First-principles data

Within r2SCAN, triclinic ordered HgTe0.5S0.5 [P1] (uniaxial strain ∥ [100]: +1.2%) is found to have a theoretical smallest direct gap of 1.000 eV.
LuAuOS [Cmme] was studied in mBEEF, where its theoretical smallest direct gap equals 0.377 eV.
cubic Ca2ScBiO6 [Fm-3m] was studied in PBEsol (remark: doubtful), where its hole effective mass (harmonic mean over directions) equals 1.151 mₑ.
Within HSE06, IrI3 [R-3] is found to have a theoretical smallest direct gap of 2.449 eV.
Within PBEsol, orthorhombic Mn5In [Cmmm] (uniaxial strain ∥ [010]: +1%) is found to have a magnetization M of 0.55 Bohr magnetons per atom.
hexagonal PbHSeBr [P6_3mc] was studied in r2SCANh, where its theoretical electronic band gap equals 3.36 eV.
Within PBEsol+D3(BJ)-ATM+SOC, vacancy-ordered double perovskite cesium hexabromohafnate [Fm-3m] is found to have an atomic volume of 32.1 Å3/atom.
hexagonal SnMoSeTe3 [P-6m2] was studied in LDA, where its electronic density of states near the Fermi level (within about 0.4 eV) equals 0.356 states/eV per atom.